Calculated properties

[r2SCAN-D4//ωB97X-D3(BJ)] gaseous Fe(acac)3⁺, triplet, cation of: tris(acetylacetonato)iron (remark: a ground state's spin is unsure): electronic energy of the septet relative to the triplet = 1.05 eV
[r2SCAN+rVV10] amorphous InGaZnO4 slab bearing 6.9 OH per square nanometer of surface, band of the wag of SiH2 bonded to two O (mixed with the Si-O stretch of OH bonded to Si; one mode per cell) at the reacting site after the step O-SiH3* + H2O → O-SiH2(OH)* + H2 (earlier: SiH3(NiPr2) binds at O-H and loses NiPr2 as HNiPr2), 1.2 nm² cell (remark: such values missed their lab check in r2SCAN+rVV10; one small patch, and a learned potential made the glass; the product may have lower forms): harmonic wavenumber = 942 cm^-1